* a-InGaZnO (In:Ga:Zn = 2:1:1), O atom (neighbours Ga at 1.89 Å (which has 4 O), In at 2.11 Å (6 O), Zn at 2.14 Å (4 O), In at 2.25 Å (6 O); 3.95 Å from the defect) at an O vacancy (charge +2; the missing O was bonded to 2 In, 1 Ga and 1 Zn; nearest metals Zn at 2.2 Å, Ga at 2.4 Å, In at 2.4 Å, In at 2.6 Å and Zn at 3.5 Å): LAK ΔSCF on r²SCAN geometries (remark: not checked against measurements; a learned potential made the glass; without the cell's charged background, about 0.2 eV higher per unit of positive charge) core-level O 1s binding-energy shift (relative to its element's mean in the defect-free film) 0.40 eV
* InGaZnO$_4$ (amorphous, quench rate = 270 K/ps), Zn atom (bonded to 4 O; 3.78 Å from the defect) at an O vacancy holding one H (charge +1; as H on metal; the missing O was bonded to 1 In and 2 Zn; nearest metals Zn at 1.8 Å, In at 2.2 Å, Zn at 2.3 Å, In at 2.8 Å and Ga at 3.1 Å): HSE06 on r²SCAN geometries (remark: such values missed their lab check; a learned potential made the glass; includes a lasting rearrangement of the glass) quadrupole coupling C_Q of ⁶⁷Zn 32.2 MHz
* wz-GaN with Si and compensating vacancies on 6.25% and 2.08% of the cation lattice sites, respectively, stress-free, one quasi-random Ga44Si3N48 cell, single domain: DFT-PBEsol (remark: not checked against measurements) elastic constant C11 335 GPa, elastic constant C12 123 GPa, elastic constant C13 90 GPa, elastic constant C33 372 GPa, elastic constant C44 90 GPa
* a stack of pseudomorphic In0.5Al0.5As on In0.5Ga0.5As(001), interface 1: TASK (remark: the alloy is an ordered stand-in; not checked against measurements) conduction band offset (CBM of In0.5Al0.5As less that of In0.5Ga0.5As) 0.80 eV
* Os$_5$Sc$_2$B$_4$ [Pbam, #55], r2SCAN structure, axes c < a < b: LAK product ρλ of resistivity and mean free path (constant mean free path, along a) 127 ×10⁻¹⁶ Ω m², product ρλ of resistivity and mean free path (constant mean free path, along b) 47.2 ×10⁻¹⁶ Ω m², product ρλ of resistivity and mean free path (constant mean free path, along c) 64.6 ×10⁻¹⁶ Ω m², product ρλ of resistivity and mean free path (constant mean free path, from the conductivity's mean over directions) 67.3 ×10⁻¹⁶ Ω m²
* AlAs, Be dopant on an Al site (Be$_{\mathrm{Al}}$), charge -1, Td symmetry, local vibrational mode: the only one, 3-fold degenerate: DFT-r2SCAN harmonic wavenumber 453 cm-1, harmonic wavenumber (64-site cell, one k-point) 457 cm-1
* CH$_3$CCHC(CH$_3$)O_ads → CH$_3$CCHCCH$_3$_ads + O_ads on aluminum-terminated RuAl(100): rev-vdW-DF2 (remark: not checked against measurements) reaction energy (each species adsorbed separately) -0.39 eV
* Y in place of Al at the 180° domain wall on (21-30) in wurtzite AlN, an IDB* with a kink every 2½ cells, whose step moves those kinks, at +4% biaxial strain across the polar axis, charge 0, one defect per 83 Å² of wall: r²SCAN on r²SCAN+rVV10 geometries (remark: not checked against measurements) barrier for the wall to step through the defect (easier direction) 0.503 eV, barrier for the wall to step through the defect (harder direction) 0.520 eV, highest overall climb for the wall to pass the defect (easier direction) 0.857 eV, highest overall climb for the wall to pass the defect (harder direction) 0.904 eV, barrier for the same area of wall without the defect 0.678 eV